Calculated properties

formula & space group & case & method & remark & result \\
\hline
1T-SnSe2 & P-3m1 & Hf substituting for Sn, 11.1% Hf & HSE06+D3 & - & lattice parameter a 3.807 angstrom; c 6.368 angstrom; average nearest-neighbor distance at the 6-coordinate dopant site 2.687 angstrom; volume change per atom 0.108 % \\
cubic CrCo$_{3}$(111) surface & Pm$\bar{3}$m & 4.0 Å thin film & r2SCAN meta-GGA & doubtful: the cells may be in different spin or electronic states, so their differences needn't come from the stated change & total magnetic moment per atom 0.37 μB per atom \\
cubic CsVCl$_{6}$(110) surface & F$\bar{4}$3m & 7.1 Å thin film & HISS & - & calculated E$_{gap}$ 2.69 eV \\
orthorhombic Ti$_{3}$B$_{4}$(010) surface & Immm & 8.1 Å thin film & DFT-LDA & doubtful: it includes the strain energy of another functional's geometry & γ$_{surf}$ 4.00 J/m2 \\
cubic NaBa$_{2}$RuO$_{6}$(110) surface & Fm$\bar{3}$m & 5.8 Å thin film & r2SCAN meta-GGA & - & ionization energy 4.59 eV \\
trigonal Ca$_{2}$PbBr$_{6}$(10$\bar{1}$0) surface & P$\bar{3}$1m & 18.9 Å thin film & SG4 & doubtful: it includes the strain energy of another functional's geometry & γ$_{surf}$ 0.29 J/m2 \\
trigonal Ti$_{6}$Sn$_{2}$O(0001) surface & P$\bar{3}$m1 & 4.7 Å thin film & HSE06 hybrid DFT & doubtful & work function Φ 4.64 eV \\
trigonal Mo$_{3}$VSeTe$_{7}$ & P3m1 & substitutional S on the Te site (site 6 of 7), on 1 of 21 sublattice sites & B3LYP & - & calculated maximum gap around the Fermi energy 0.949 eV; calculated occupied-unoccupied gap 0.949 eV; net μ$_{spin}$ per cell 2.998 Bohr magnetons; maximum local spin moment 1.257 Bohr magnetons \\
CaNi2SiAs & I4mm & - & DFT (PBEsol) & - & enthalpy of formation -0.73 eV per atom \\
rhombohedral ordered Sn$_{0.2}$Ge$_{0.8}$S$_{0.6}$Te$_{0.4}$(11$\bar{2}$0) surface & R3m & 8.1 Å thin film & DFT (PBEsol) & - & γ$_{surf}$ 0.27 J/m2 \\
tetragonal ordered In$_{0.5}$Al$_{0.5}$Sb(100) surface & P$\bar{4}$m2 & 20.2 Å thin film & DFT (PBEsol) & - & ionization energy 4.61 eV \\
tetragonal ordered Zr$_{0.5}$Ti$_{0.5}$N(001) surface & I4$_{1}$/amd & 10.9 Å thin film & DFT (PBEsol) & - & γ$_{surf}$ 1.52 J/m2 \\